DFT results

pristine W(110), triisobutylaluminium adsorbed on a full inhibitor layer of (dimethylamino)trimethylsilane (bound by SiMe3(NMe2) → SiC5H14N* + ½ H2; 2.0 per nm²), surface cell area 1.48 nm² by rev-vdW-DF2//r²SCAN+rVV10 (remark: not checked against measurements) -> molecular adsorption energy (negative if bound) -0.73 eV
pristine Mo(110), MoO2Cl2 adsorbed on a full inhibitor layer of benzoic acid (bound by PhCOOH → C7H5O2* + ½ H2; 2.0 per nm²), surface cell area 1.54 nm² by r²SCAN+rVV10 (remark: not checked against measurements) -> molecular adsorption energy (negative if bound) -2.49 eV
amorphous HfO2 with 6.7 OH per nm², H2O adsorbed on a full inhibitor layer of octylphosphonic acid (bound by OctPO3H2 + OH* → PC8H17O3* + H* + H2O; 5.0 per nm²), 1.19 nm² cell by ωB97M-V//r²SCAN+rVV10 (remark: r2SCAN+rVV10 missed its lab check on layers' densities and losses; one patch of a glass that a learned potential made) -> molecular adsorption energy (negative if bound) -0.27 eV
pristine Ru(0001), HfCl4 adsorbed on a full inhibitor layer of p-toluidine (bound by toluidine → C7H8N* + ½ H2; 1.9 per nm²), surface cell area 1.57 nm² by r²SCAN+rVV10 (remark: not checked against measurements) -> molecular adsorption energy (negative if bound) -1.13 eV
pristine Cu(100), tricarbonyl(trimethylenemethane)ruthenium adsorbed on a full inhibitor layer of (dimethylamino)trimethylsilane (bound by SiMe3(NMe2) → SiC5H14N* + ½ H2; 2.0 per nm²), surface cell area 1.01 nm² by rev-vdW-DF2//r²SCAN+rVV10 (remark: not checked against measurements) -> molecular adsorption energy (negative if bound) -0.48 eV
bare TiN(100), bis(ethylcyclopentadienyl)ruthenium adsorbed on a full inhibitor layer of methanesulfonic acid (bound by MeSO3H → CH3SO3* + ½ H2; 5.6 per nm²), less one molecule per cell,, 1.78 nm² cell by r²SCAN+rVV10 (remark: not checked against measurements) -> molecular adsorption energy (negative if bound) -0.88 eV
Si(110) slab with one H adsorbed on each Si atom of the top layer, GeCl4 adsorbed, surface cell area 1.25 nm² by ωB97M-V//r²SCAN+rVV10 (remark: not checked against measurements) -> molecular adsorption energy (negative if bound) -0.38 eV
non-crystalline SiO2 with 4.1 surface OH groups per square nanometer, MoO2Cl2 adsorbed on a full inhibitor layer of (dimethylamino)dimethyl(3,3,3-trifluoropropyl)silane (bound by SiMe2(C2H4CF3)(NMe2) + H* → SiC5H10F3* + C2H7N; 2.1 per nm²), less one molecule per cell,, surface cell area 1.45 nm² by r²SCAN+rVV10 (remark: not checked against measurements; one patch of a glass that a learned potential made; the slab has a lower form) -> molecular adsorption energy (negative if bound) -0.78 eV
bare CoSi2(111), ending in a Si-Co-Si trilayer, MoCl5 adsorbed on a full inhibitor layer of butanethiol (bound by BuSH → C4H9S* + H*; 3.6 per nm²), less one molecule per cell,, 1.10 nm² cell by optB88-vdW//r²SCAN+rVV10 (remark: not checked against measurements) -> molecular adsorption energy (negative if bound) -2.16 eV
Si0.5Ge0.5(100) with Si–Ge dimers each carrying OH on the Si and H on the Ge, the OH alternating sides along the row, tricarbonyl(trimethylenemethane)ruthenium adsorbed, surface cell area 1.22 nm² by ωB97M-V//r²SCAN+rVV10 (remark: not checked against measurements; one random arrangement of the alloy) -> molecular adsorption energy (negative if bound) -0.61 eV
non-crystalline Al2O3 with 7.2 surface OH groups per square nanometer, bis(acetylacetonato)dioxomolybdenum adsorbed on a full inhibitor layer of acetylacetone (enol) (bound by Hacac + OH* → C5H7O2* + H2O; 3.6 per nm²), less one molecule per cell,, surface cell area 1.11 nm² by optB88-vdW//r²SCAN+rVV10 (remark: not checked against measurements; crowded by its periodic images; one patch of a glass that a learned potential made; the slab has a lower form) -> molecular adsorption energy (negative if bound) -1.39 eV
amorphous Si3N4 with 4.3 NH2 and 4.3 NH per nm², MoCl5 adsorbed on a full inhibitor layer of butyltrihydroxysilane (bound by Si(nBu)(OH)3 + NH2* → SiC4H11O3* + NH3; 3.4 per nm²), 1.16 nm² cell by rev-vdW-DF2//r²SCAN+rVV10 (remark: not checked against measurements; its electronic state is in doubt; one patch of a glass that a learned potential made; the slab has a lower form) -> molecular adsorption energy (negative if bound) -0.56 eV